DFT results

Compound; Symmetry; Case; Functional; Remark; Result
Mo2SSe3; -; sheet, -3% uniaxial strain along a shortest lattice vector; PBEsol; -; "E_strain 11.38 meV atom⁻¹; uniaxial stress as force per unit width (positive for tension) -4.063 N/m"
Si1 Ti1; Cmmm, No. 65; biaxial ε_∥ = +3%, (001) plane; PBE; doubtful; E_strain 14.49 meV atom⁻¹
InGaN2; R3m; +0.75% biaxial strain in the (0001) plane; PET-OMat-S (machine-learned potential); -; "E_strain 1.375 meV atom⁻¹; half-trace of the in-plane stress tensor (compression negative) 2.103 GPa"
4H-Ge; P63/mmc, No. 194; biaxial ε_∥ = +1%, (0001) plane; PET-OMAD-S (machine-learned potential); -; "E_strain 1.926 meV atom⁻¹; half-trace of the in-plane stress tensor (compression negative) 1.328 GPa"
Ag1 Au1 Te4; P2/c, No. 13; -0.75% [010] uniaxial strain; r²SCAN; -; "E_strain 0.148 meV atom⁻¹; σ_uniaxial (tensile > 0) -0.201 GPa"
S1 Se1 Ti1; -; two-dimensional crystal, uniaxially strained in-plane by +2.4%, normal to a shortest lattice vector; GFN1-xTB (tight binding); -; "E_strain 2.462 meV atom⁻¹; uniaxial stress as force per unit width (positive for tension) 0.980 N/m"
ordered Zr0.5Ti0.5O2; I-4m2, No. 119; +2% biaxial strain in (001), no Poisson relaxation; PBE; -; "E_strain 12.46 meV atom⁻¹; half-trace of the in-plane stress tensor (compression negative) 7.605 GPa"
Hf3 Mo1 N2; Amm2, No. 38; [001] axis strained by +3.6%, remaining dimensions unchanged; PET-OMat-S (machine-learned potential); -; "E_strain 19.87 meV atom⁻¹; σ_uniaxial (tensile > 0) 10.47 GPa"
HfZrNbN3; P3m1; +1.5% uniaxial strain along [0001]; PET-OMAD-S (machine-learned potential); -; "E_strain 2.003 meV atom⁻¹; σ_uniaxial (tensile > 0) 3.683 GPa"
S2 W1; -; two-dimensional crystal, +1% equibiaxial in-plane strain; GFN1-xTB (tight binding); -; "E_strain 2.533 meV atom⁻¹; average in-plane stress (tensile positive) 1.339 N/m"
ordered ScGa0.5Al0.5O3; Cm, No. 8; -2% [010] uniaxial strain; PBEsol; -; "E_strain 4.025 meV atom⁻¹; σ_uniaxial (tensile > 0) -5.992 GPa"
WRuP2; Pmn21; +3% shear strain between [100] and [001]; PET-OMat-S (machine-learned potential); -; "E_strain 3.988 meV atom⁻¹; τ_shear 2.999 GPa"
Co3 Pd1; R-3m, No. 166; -2.25% biaxial strain in (0001), no Poisson relaxation; MEAM (force field); -; "E_strain 20.55 meV atom⁻¹; half-trace of the in-plane stress tensor (compression negative) -12.87 GPa"
ordered Mg0.5Zn0.5O; Cm, No. 8; +1% [100] uniaxial strain; PBE; -; "E_strain 0.424 meV atom⁻¹; σ_uniaxial (tensile > 0) 1.179 GPa"
Cu2 S4 W1; -; two-dimensional crystal, +4% equibiaxial in-plane strain; rev-vdW-DF2; -; "E_strain 23.25 meV atom⁻¹; average in-plane stress (tensile positive) 2.015 N/m"
As1 Ga1 In3 N3; P3m1, No. 156; +2% biaxial strain in (11-20), no Poisson relaxation; PBEsol; -; "E_strain 8.972 meV atom⁻¹; half-trace of the in-plane stress tensor (compression negative) 4.276 GPa"
ordered Sn0.5Ge0.25Si0.25O2; C2, No. 5; +1.5% biaxial strain in (100), no Poisson relaxation; PBEsol; -; "E_strain 0.141 meV atom⁻¹; half-trace of the in-plane stress tensor (compression negative) 0.473 GPa"
Be1 Si1 Zr1; P63/mmc, No. 194; biaxial ε_∥ = +0.75%, (10-10) plane; PBEsol; -; "E_strain 1.428 meV atom⁻¹; half-trace of the in-plane stress tensor (compression negative) 2.251 GPa"
Ag1 Al1 F5 K1; Pmmm, No. 47; [001], [100] shear strain component = +3.38%; PET-OMAD-S+D3(BJ) (machine-learned potential); -; "E_strain 0.930 meV atom⁻¹; τ_shear 0.620 GPa"
Ge1 O4 Ti1; P21/c, No. 14; -3% [100] uniaxial strain; rev-vdW-DF2; -; "E_strain 5.756 meV atom⁻¹; σ_uniaxial (tensile > 0) -6.071 GPa"
Al1 As3 Ga1 In1; P3m1, No. 156; biaxial ε_∥ = -1.5%, (0001) plane; MACE-MPA-0 (machine-learned potential); -; "E_strain 4.819 meV atom⁻¹; half-trace of the in-plane stress tensor (compression negative) -2.064 GPa"
TiVGe4; F222; -1.6% biaxial strain in the (001) plane; PBEsol; doubtful; E_strain 6.253 meV atom⁻¹
C1 N1 Nb1 Ta1; P4/mmm, No. 123; biaxial ε_∥ = -2.4%, (001) plane; MACE-MPA-0 (machine-learned potential); -; "E_strain 32.72 meV atom⁻¹; half-trace of the in-plane stress tensor (compression negative) -20.62 GPa"
O3-NaCoO2; -; +2% [1-100] uniaxial strain; PBEsol; -; "E_strain 3.067 meV atom⁻¹; σ_uniaxial (tensile > 0) 5.519 GPa"